DFT results

ZrSiC2 [R3m] was studied in DFT (PBEsol) (remark: doubtful), where its direction-averaged hole mass mh (harmonic mean) equals 0.786 m0.

AlB2N3 [Cmc21] (at a pressure of 8 GPa) was studied in AM05, where its direction-averaged hole mass mh (harmonic mean) equals 1.198 m0.